Task: estimate the DFT (r2SCAN) result for the (110) surface of SnSeS (space group Imma) (10.6 Å film).
Answer: electron affinity 5.20 eV

Q: What does LAK give for a 2D form of CdTiCl6 (space group C2, no. 5) (2 layers)?
A: The electron affinity is 5.84 eV.

Q: What does DFT-LDA give for a 2D form of SnGeS2 (space group Pmc21, no. 26) (3 layers) (remark: doubtful)?
A: The electron affinity is 3.57 eV.

Task: estimate the HSE06@PBE result for the (010) surface of GaAlAs2 (space group Cm) (6.0 Å film).
Answer: electron affinity 4.25 eV

Q: What does LAK give for a 2D form of SiC (silicon carbide) (space group P-6m2, no. 187) (4 layers) (remark: doubtful)?
A: The electron affinity is 3.18 eV.
Measurements on SiC (4H, P63mc) find an electron affinity of 3.8 eV (approximate value).

Task: estimate the DFT (PBE) result for a (11-20)-oriented surface of InGa2Sb2As (space group P3m1, no. 156) (4.3 Å film).
Answer: electron affinity 3.52 eV

Q: What does optB86b-vdW give for a 2D form of HfTiS4?
A: The electron affinity is 5.78 eV.

Q: What does DFT (PBE) give for a 2D form of As4SeS5?
A: The electron affinity is 3.75 eV.

Task: estimate the revTPSS result for a (110)-oriented surface of BN (boron nitride) (space group F-43m, no. 216) (5.1 Å film).
Answer: electron affinity 3.92 eV
In the lab, BN (cubic, F-43m) shows an electron affinity of -0.3 eV.

Task: estimate the DFT (PBE) result for the (010) surface of Sc3InN4 (space group C2/m) (6.5 Å film).
Answer: electron affinity 3.18 eV

Task: estimate the DFT (PBE) result for a 2D form of Zn2PCl (remark: doubtful).
Answer: electron affinity 3.91 eV

Task: estimate the HSE06@PBE result for a 2D form of HfZrS2Se2 (space group Cm, no. 8) (2 layers).
Answer: electron affinity 4.75 eV